CsRbMg₂Bi₂ (P4mm, #99) was studied in r²SCAN (remark: without LO-TO splitting), where its ω_max(Γ) equals 242 cm^-1.

EuZn₃In (I4mm, #107) was studied in GGA-PBEsol (remark: without LO-TO splitting), where its ω_max(Γ) equals 190 cm^-1.

Within PBEsol+D3(BJ), Ba₂Sr₂P₂O (I4/mmm, #139) (remark: without LO-TO splitting) is found to have an ω_max(Γ) of 372 cm^-1.

NiAs-type magnesium telluride ((0001) biaxial strain, ε = +0.5%) was studied in AM05 (remark: without LO-TO splitting), where its ω_max(Γ) equals 304 cm^-1.

Within EAM (force field), L12 titanium trialuminide ((001)-plane biaxial strain: +1%, cell clamped out of plane) (remark: without LO-TO splitting) is found to have an ω_max(Γ) of 375 cm^-1.

Au5Si (P-62m) was studied in PET-OMat-S (machine-learned potential) (remark: without LO-TO splitting), where its ω_max(Γ) equals 123 cm^-1.

Within r2SCAN+D3(BJ), HfZr2Se3Te3 (P3m1) (at 4.5 GPa) (remark: without LO-TO splitting) is found to have an ω_max(Γ) of 261 cm^-1.

Within CHGNet 0.3.0 (machine-learned potential), Ti₄Cr (I4/m, #87) ((001) biaxial strain, ε = -1.5%) (remark: without LO-TO splitting) is found to have an ω_max(Γ) of 182 cm^-1.

VPtS3Te (P3m1) (on the lattice of SnPtS3Te) was studied in r2SCAN+rVV10 (remark: without LO-TO splitting), where its ω_max(Γ) equals 322 cm^-1.

Within r²SCAN, Ta₂SiC (Immm, #71) (remark: without LO-TO splitting) is found to have an ω_max(Γ) of 762 cm^-1.

Within EAM (force field), Pt₂Cu (I4/mmm, #139) (remark: without LO-TO splitting) is found to have an ω_max(Γ) of 215 cm^-1.

moncheite (platinum ditelluride) was studied in SevenNet-l3i5 (machine-learned potential) (remark: without LO-TO splitting), where its ω_max(Γ) equals 136 cm^-1.